Computed values

Task: estimate the PBE result for body-centered tetragonal Li₃BN₂.
Answer: calculated widest gap near the Fermi level 3.335 eV and calculated gap between filled and empty levels 3.335 eV

Task: estimate the PBEsol result for Si-site Ga (site 2 of 3) in Zr₂Ti₂Si₃Ge [P1] (on 1 of 12 sublattice sites).
Answer: lattice constant a 3.686 Å, lattice constant b 5.176 Å, lattice constant c 7.285 Å, mean distance from the doped site to its 9 nearest neighbours 2.712 Å and change in volume per atom 0.510 %

Task: estimate the PBE+D4 result for monoclinic Ga₂S₃ [Cc] (remark: doubtful: it includes the strain energy of another functional's geometry).
Answer: formation energy -0.82 eV/atom
In the lab, it shows a formation enthalpy of -122.8 kcal/mol (298 K).

Task: estimate the PBE result for Se-site Br (site 1 of 2) in Cd₃S₂Se [P3m1] (on 1 of 6 sublattice sites).
Answer: substitution energy 0.46 eV